Computed values

Task: estimate the HSE06 result for Cs2LaYZn2Te6 (C2/m, monoclinic) (remark: doubtful: it includes the strain energy of another functional's geometry).
Answer: energy of mixing ΔE_mix (reference states: CsLaZnTe3 and CsYZnTe3, both in space group Cmcm) 0.437 meV/atom